{"formula": "SrZn(SCN)4", "sg": "C2", "xc": "DFT (r2SCAN)", "ε(0)": 5.6}